Formula  Symmetry  Case  Functional  Theoretical Eg^dir [eV]
AlNi2Hf2As  I-42d  +2% [001] uniaxial strain  GW (G₀W₀@HSE06)  1.126
KAuS2O8  P-1  -  HSE06 hybrid DFT  3.754
PbInTlCaI6  R3  -  optB88-vdW  2.640
TaAg3SeTe3  R3m  -  revM11  4.691